DFT results

the reaction Ti(CH3)2Cp2* + H* → Ti(CH3)2(Cp)* + CpH* on Si-terminated TiSi(210) (axes b < c < a) was studied in harmonic transition-state theory on RPBE//rev-vdW-DF2 (remark: the path may rise further; only an estimate, as no saddle converged), where its log10 of the forward rate constant in s⁻¹ at 200 °C, per site at unit coverages equals -1.8, its log10 of the forward rate constant in s⁻¹ at 300 °C, per site at unit coverages equals 0.8, its log10 of the forward rate constant in s⁻¹ at 400 °C, per site at unit coverages equals 2.7 and its lg(k_rev/s⁻¹) at 300 °C, site-normalised, unit coverages equals 5.3.